Calculated properties

r²SCAN+rVV10 run on hexagonal MoN(10-10) on top of rhombohedral CaCN2(01-12) finished: closest atomic contact across the interface = 2.14 angstrom, interface dipole = 2.28 eV
r²SCAN+rVV10 run on trigonal PtTe2(0001) on top of hexagonal MoSe2(0001) finished: closest atomic contact across the interface = 3.58 angstrom, interface dipole = -0.0642 eV
r²SCAN+rVV10 run on Cmcm Pd3S(111) on F-43m CdS(100) finished: closest atomic contact across the interface = 2.32 angstrom, interface dipole = 0.0877 eV
r²SCAN+rVV10 run on cubic VH2(111) on top of cubic FeNi3(111) finished: closest atomic contact across the interface = 1.63 angstrom